Calculated properties

When a C3≡Si• dangling bond near the SiO2/4H-SiC polar-face interfaces, model 3 (0.6 Å into the 4H-SiC from interface 1, the Si face, (0001), of 4H-SiC against SiO2, total charge 0, reaction: Si• + HCl → Si-Cl + H) is calculated with r2SCAN+rVV10 (remark: one path at one site in one model; the released atom ends up bonded, not free; not checked against measurements), the activation barrier in the forward direction is 0.50 eV, the backward barrier is 2.91 eV and the reaction energy is -2.41 eV. We ran RPBE on oxygen vacancy near the interface of silicon (001) with Si4O5N2 (1.9 Å into the amorphous Si4O5N2 from interface 1, total charge 0, reaction: Si-Si + HF → Si-F + H-Si) (remark: one path at one site in one model; not checked against measurements) and found that its activation barrier in the forward direction is 0.56 eV, its backward barrier is 2.05 eV and its reaction energy is -1.50 eV. We ran HSE06 on a Ge dangling bond, two Ge and one Si backbonds, near the SiO2/Si0.25Ge0.75(001) interface with relaxed Si0.25Ge0.75 (0.5 Å into the Si0.25Ge0.75 from interface 2, total charge -1, reaction: Ge-H + H in a bond of the channel → bare Ge + H2) (remark: one path at one site in one model; the bonds that change differ from those named; this method missed its lab check) and found that its activation barrier in the forward direction is 1.13 eV. When a regular Si-O bond near the SiO2/Si(001) interface (0.7 Å into the amorphous SiO2 from interface 1, total charge 0, reaction: among the atoms of Si-O + HCl, a step that breaks Cl-H and forms Si-Cl and O-H) is calculated with r2SCAN (remark: one path at one site in one model; a more direct path may be much lower; not checked against measurements), the activation barrier in the forward direction is 1.67 eV and the backward barrier is 0.18 eV. When a regular Hf-O bond near the interface of monoclinic HfO2(001) on amorphous SiO2 (0.1 Å into the monoclinic HfO2 from interface 2, total charge 0, reaction: among the atoms of Hf-O + H2, a step that breaks Si-O and H-H and forms Si-H, Si-O and O-H) is calculated with r2SCAN (remark: one path at one site in one model; a more direct path may be much lower; not checked against measurements), the activation barrier in the forward direction is 2.20 eV and the backward barrier is 0.80 eV. When a near-interfacial Ge DB with three back bonds to Si in a stack of SiO2 on strain-relaxed (001) Si0.75Ge0.25 (0.5 Å into the Si0.75Ge0.25 from interface 2, total charge 0, reaction: Ge• + HF → Ge-F + H) is calculated with HSE06 (remark: one path at one site in one model; not checked against measurements), the activation barrier in the forward direction is 2.12 eV, the backward barrier is 0.48 eV and the reaction energy is 1.64 eV. We ran r2SCAN on oxygen vacancy near the interface of silicon (001) with HfO2 (6.5 Å into the amorphous HfO2 from interface 1, the upper (001) face of Si against HfO2, total charge 0, reaction: the O vacancy + H2 → 2 H on its cations) (remark: one path at one site in one model; the start was held apart, and is no minimum; the H2 is bound to the site; a doubtful saddle; no saddle lies above both ends; not checked against measurements) and found that its activation barrier in the forward direction is 0.00 eV. We ran HSE06 on N vacancy in the vicinity of the a-Si3N4/a-Al2O3 interface (0.3 Å into the amorphous Si3N4 from interface 1, total charge +1, reaction: among the atoms of the N vacancy + H2, a step that breaks Si-Si, Al-O, Al-O and H-H and forms Si-H, Si-H, Al-O and Al-H) (remark: one path at one site in one model; a more direct path may be much lower; not checked against measurements) and found that its activation barrier in the forward direction is 0.74 eV and its backward barrier is 1.22 eV.